A neutral tin vacancy in Ga₃NiSn₂Y₃ (P31m) (27 atoms per supercell) was studied in HSE, where its density of states within about 0.4 eV of the Fermi energy equals 0.403 states/eV per atom. A sulfur atom occupying a chlorine lattice site (12-fold site) in Ba₂Cl₆Sr (P-62m) (doped with 5.56% sulfur) was studied in TASK, where its net spin magnetisation per cell equals 1 μ_B and its maximum spin magnetic moment on a single atom equals 0.468 μ_B.